Simulation summary

- GdSeCl [Pmmn]: r2SCAN+rVV10 largest local moment 6.96 μB, saturation magnetisation μ_0M_s 0.00 T, energy change from FM to the most stable non-FM ordering -4 meV per magnetic atom
- Cr3GaB4 [Pmmm]: DFT-r2SCAN (remark: the magnetic order is undecided) largest local moment 1.60 μB, saturation magnetisation μ_0M_s 0.00 T, absolute value of the spin polarization at EF 0.0 %, energy change from FM to the most stable non-FM ordering -3 meV per magnetic atom
- PuRhBi [#216]: DFT-r2SCAN (remark: the magnetic order is undecided) largest local moment 4.64 μB, saturation magnetisation μ_0M_s 0.00 T, absolute value of the spin polarization at EF 0.0 %, energy change from FM to the most stable non-FM ordering -1 meV per magnetic atom
- CeNiBi [#194]: r2SCAN+rVV10 largest local moment 1.04 μB, saturation magnetisation μ_0M_s 0.17 T, absolute value of the spin polarization at EF 82 %, energy change from FM to the most stable non-FM ordering 4 meV per magnetic atom
- barium hexafluoroiridate(IV) (BaIrF6) [#148]: DFT-r2SCAN (remark: the magnetic order is undecided) largest local moment 0.51 μB, saturation magnetisation μ_0M_s 0.10 T, energy change from FM to the most stable non-FM ordering 0.0 meV per magnetic atom
- GdCoP2 [P4/nmm]: DFT-r2SCAN (remark: the magnetic order is undecided) largest local moment 6.99 μB, saturation magnetisation μ_0M_s 1.33 T, absolute value of the spin polarization at EF 20 %, energy change from FM to the most stable non-FM ordering 0.0 meV per magnetic atom
- PaOS [#129]: DFT-PBE largest local moment 0.51 μB, saturation magnetisation μ_0M_s 0.16 T, absolute value of the spin polarization at EF 71 %, energy change from FM to the most stable non-FM ordering 3 meV per magnetic atom
- WO(PO4) [#85]: DFT-r2SCAN largest local moment 0.33 μB, saturation magnetisation μ_0M_s 0.00 T, energy change from FM to the most stable non-FM ordering -1 meV per magnetic atom
- Sc3Mn3SiAs2 [P-62m]: DFT-r2SCAN largest local moment 3.23 μB, saturation magnetisation μ_0M_s 0.65 T, absolute value of the spin polarization at EF 23 %, energy change from FM to the most stable non-FM ordering 24 meV per magnetic atom
- Gd2BiO4Cl [#99]: BEEF-vdW largest local moment 6.80 μB, saturation magnetisation μ_0M_s 0.00 T, energy change from FM to the most stable non-FM ordering -5 meV per magnetic atom
- BaCeNi2N2 [Pmn21]: DFT-r2SCAN largest local moment 0.55 μB, saturation magnetisation μ_0M_s 0.06 T, absolute value of the spin polarization at EF 72 %, energy change from FM to the most stable non-FM ordering 2 meV per magnetic atom
- ThMnGe3 [#107]: DFT-r2SCAN largest local moment 1.95 μB, saturation magnetisation μ_0M_s 0.17 T, absolute value of the spin polarization at EF 24 %, energy change from FM to the most stable non-FM ordering 50 meV per magnetic atom
- MoAl3 [#71]: DFT-r2SCAN largest local moment 0.52 μB, saturation magnetisation μ_0M_s 0.00 T, absolute value of the spin polarization at EF 0.0 %, energy change from FM to the most stable non-FM ordering -14 meV per magnetic atom
- Co2NiAl3 [#63]: DFT-r2SCAN (remark: the magnetic order is undecided) largest local moment 0.90 μB, saturation magnetisation μ_0M_s 0.26 T, absolute value of the spin polarization at EF 39 %, energy change from FM to the most stable non-FM ordering 2 meV per magnetic atom
- NbAsSe2 [#166]: DFT-r2SCAN (remark: the magnetic order is undecided) largest local moment 0.55 μB, saturation magnetisation μ_0M_s 0.10 T, absolute value of the spin polarization at EF 67 %, energy change from FM to the most stable non-FM ordering 0.0 meV per magnetic atom
- Ti3Nb7Ge6 [#189]: DFT-r2SCAN (remark: the magnetic order is undecided) largest local moment 0.35 μB, saturation magnetisation μ_0M_s 0.10 T, absolute value of the spin polarization at EF 10 %, energy change from FM to the most stable non-FM ordering 1 meV per magnetic atom
- NiOsIr2 [#123]: DFT-r2SCAN largest local moment 0.69 μB, saturation magnetisation μ_0M_s 0.20 T, absolute value of the spin polarization at EF 34 %, energy change from FM to the most stable non-FM ordering 8.8 meV per magnetic atom
- Cs3Gd(PO4)2 [#4]: DFT-r2SCAN (remark: the magnetic order is undecided) largest local moment 6.84 μB, saturation magnetisation μ_0M_s 0.30 T
- CoTiS2 [#164]: DFT-r2SCAN (remark: the magnetic order is undecided) largest local moment 0.87 μB, saturation magnetisation μ_0M_s 0.12 T, absolute value of the spin polarization at EF 17 %, energy change from FM to the most stable non-FM ordering 0.0 meV per magnetic atom
- Mn2Ni3Sb2 [P-4m2]: DFT-r2SCAN largest local moment 3.88 μB, saturation magnetisation μ_0M_s 0.93 T, absolute value of the spin polarization at EF 15 %, energy change from FM to the most stable non-FM ordering 69 meV per magnetic atom
- neptunium diarsenide (NpAs2) [#129]: DFT-r2SCAN largest local moment 3.11 μB, saturation magnetisation μ_0M_s 0.00 T, absolute value of the spin polarization at EF 0.0 %, energy change from FM to the most stable non-FM ordering -14 meV per magnetic atom; vs experimental value: ordered moment = 1.45 μB (ZrSiS type, for Np)
- WCrB6 [#160]: DFT-r2SCAN (remark: the magnetic order is undecided) largest local moment 0.31 μB, saturation magnetisation μ_0M_s 0.02 T, absolute value of the spin polarization at EF 10 %, energy change from FM to the most stable non-FM ordering 1 meV per magnetic atom
- CrB-type LaGa [#63]: DFT-r2SCAN largest local moment 0.03 μB, saturation magnetisation μ_0M_s 0.02 T, absolute value of the spin polarization at EF 42 %
- ErFe2Si2 [#139]: DFT-r2SCAN (remark: 4f moments left out) largest local moment 2.57 μB, saturation magnetisation μ_0M_s 0.76 T, absolute value of the spin polarization at EF 12 %, energy change from FM to the most stable non-FM ordering 42 meV per magnetic atom